Simulation summary

Compound & Space group & Functional & Fermi-level density of states [per eV per atom] \\
\hline
Zr2CoAu & P4/mmm & r2SCAN meta-GGA & 0.81 \\
AsCu4La2P3 & P-4m2, No. 115 & r2SCAN meta-GGA & 0.18 \\
CaBe2Ge2-type As2NdNi2 & - & r2SCAN meta-GGA & 0.34 \\
Mo4Nb5V2 & C2/m, No. 12 & r2SCAN meta-GGA & 0.85 \\
Nb2S2Se4Ta & Cm, No. 8 & r²SCAN+rVV10 & 0.19 \\
CrMgSe2 & P4/mmm, No. 123 & r2SCAN meta-GGA & 0.20 \\
TiNiSi-type AlDyPd & - & r2SCAN meta-GGA & 0.42 \\
Sc4Se3Si & P2/c, No. 13 & r2SCAN meta-GGA & 0.39 \\